1. Mo12NiSi3 in Pmmm: DFT-PBE total magnetic moment per atom 0.00 Bohr magnetons per atom
2. Sn2CO6 in C222: DFT-PBEsol cell volume per atom 16.4 Å³/atom
3. ScInAl2N4 in Pm: DFT-PBEsol cell volume per atom 12.6 Å³/atom
4. InNbO4 in Cmmm: DFT (LDA) orientationally averaged effective hole mass (harmonic average) 1.835 m₀
5. Ba3ZrTi2O9 in Pmm2: r²SCAN+rVV10 (remark: doubtful) orientationally averaged effective hole mass (harmonic average) 1.374 m₀
6. coesite (SiO2) in C2/c, -3% biaxial strain in the (001) plane: MACE-MPA-0 (machine-learned potential) lowest zone-centre optic mode frequency (negative when imaginary) 85.46 cm⁻¹
7. TaMoCo6 in P-6m2, biaxially strained by -1.5% in the (0001) plane: revPBE density of states within about 0.2 eV of the Fermi energy 0.972 states/eV per atom
8. MnFe2Pd4Pt5 in Pmm2: SevenNet-l3i5 (machine-learned potential) B0 212 GPa
9. Al4SeS3 in P3m1: PET-OMat-S+D3(BJ) (machine-learned potential) cell volume per atom 22.2 Å³/atom
10. Li2TaSbO6 in P4/m: MS2 cell volume per atom 11.2 Å³/atom
11. TlAlCl4 in I4/mcm: DFT-PBEsol formation energy from the elements -1.42 eV/atom
12. Mo4S2SeTe5 in P3m1, +2% strain along [11-20], no Poisson relaxation: DFT-r2SCAN theoretical bandgap 0.00 eV
13. Cs2TlGaF6 in Fm-3m: DFT-PBE isotropic shear modulus μ (Hill approximation) 12.81 GPa, polycrystalline Young's modulus (Hill) 34.19 GPa, elastic stiffness coefficient c11 61.48 GPa, elastic stiffness coefficient c12 21.00 GPa, elastic stiffness coefficient c44 9.35 GPa
14. K5CuSb2 in R-3m, biaxially strained by +2.4% in the (0001) plane: r²SCAN+D3(BJ)-ATM ε(0) 13.2
15. LuSi2NbO8 in I-4m2: DFT-PBEsol average electron effective mass 1.97 m₀
16. AuGaH4 in Cmmm: SevenNet-0 (machine-learned potential) (remark: doubtful: it includes the strain energy of another functional's geometry) formation energy from the elements 0.26 eV/atom
17. Cd2Zn2Se2TeS in P3m1: PET-MAD-S 1.6 (machine-learned potential) B0 52 GPa
18. RuCoPdNi in Pmmm, biaxially strained by -1.5% in the (001) plane: PET-OMat-S (machine-learned potential) ΔE vs. the undeformed cell 5.326 meV per atom, ⟨σ∥⟩ (tension positive) -4.609 GPa
19. In2PSb in P3m1: DFT-PBEsol lowest zone-centre optic mode frequency (negative when imaginary) 32.44 cm⁻¹
20. In2AlAs3 in P3m1, -3.6% strain along [11-20], no Poisson relaxation: DFT-PBE ΔE vs. the undeformed cell 11.18 meV per atom, uniaxial tensile stress (negative in compression) -3.745 GPa
21. Ba3Ti2SnO9 in Cmmm, -1.2% [100] uniaxial strain: DFT-PBE ΔE vs. the undeformed cell 1.552 meV per atom, uniaxial tensile stress (negative in compression) -3.091 GPa
22. HfNb in Cm: PET-MAD-S 1.6 (machine-learned potential) B0 104 GPa
23. GaBN2 in Pmm2: TPSS (remark: doubtful) orientationally averaged effective hole mass (harmonic average) 0.668 m₀
24. LaRe3Si2 in P6/mmm, +1% biaxial strain in the (0001) plane: DFT-PBEsol cell volume per atom 17.3 Å³/atom
25. In3GaAlN5 in Cm: MACE-MPA-0 (machine-learned potential) cell volume per atom 12.2 Å³/atom
26. SnO, free-standing 2D crystal, uniaxially strained by -3% along a shortest lattice vector: MS2 theoretical bandgap 3.13 eV
27. fluorite-type CoSi2, (110) plane strained biaxially by -2.25%, remaining dimensions unchanged: DFT-PBEsol mean nearest-neighbour (NN) spacing 2.258 Å, minimum first-shell coordination distance d_min of Co 2.258 Å, longest Co–X distance (X = first-shell neighbor) 2.274 Å
28. NaS in Pm-3m: DFT-PBE (remark: doubtful: it includes the strain energy of another functional's geometry) energy per atom referenced to the P63/mmc structure 374.8 meV per atom
29. LiGaSSe in P3m1: PBE+D3(BJ) cell volume per atom 20.2 Å³/atom
30. TaWCo6 in P-6m2: DFT-PBEsol lowest zone-centre optic mode frequency (negative when imaginary) 109.3 cm⁻¹
31. In6P3As2Sb in P-4m2, -3.6% [110] uniaxial strain: GFN1-xTB (tight binding) cell volume per atom 28.0 Å³/atom
32. Y2Sc2GaN5 in C2/m: DFT-PBE orientationally averaged effective hole mass (harmonic average) 0.465 m₀